First-principles data

compound  symmetry  theory  result
AgCu₂GaSc₄  R3̄m, no. 166  r²SCAN  Ga-site Vzz -0.54 ×10²¹ V/m²; EFG asymmetry (Ga) 0.00; magnitude of the Ga quadrupole coupling constant 2.22 MHz; highest zero-field quadrupole resonance frequency of the Ga nuclei 1.11 MHz
GaIrLa₂  P2₁/m, no. 11  r²SCAN  real relative permittivity (n² − k²) at 633 nm -1.9; ε″(633 nm) 11
alpha-B₃EuO₆  -  r²SCAN  VBM offset between the two spin channels 0.34 eV; CBM offset between the two spin channels 3.90 eV
AgFNiO₄S  P1̄, no. 2  r2SCAN+U  elastic tensor component C45 12.2 GPa; elastic tensor component C46 8.9 GPa; elastic tensor component C56 0.4 GPa
K6GaP5  Pmmn  HSE06  calculated smallest valence-to-conduction band separation at the same k-point 0.73 eV; calculated fundamental gap including spin–orbit effects 0.73 eV
Pd₄Zn₃  R3̄, no. 148  r²SCAN  real relative permittivity (n² − k²) at 633 nm -6.3; ε″(633 nm) 15
Mn₂V₆W  C2/m, no. 12  r²SCAN  ρ × λ (worst axis) 11.5 ×10⁻¹⁶ Ω m²
Ba₃CuPt₈  R3m, no. 160  r²SCAN  hyperbolic bandwidth 0.00 eV; average interband dielectric loss factor ε″ over the 800–2500 nm band 25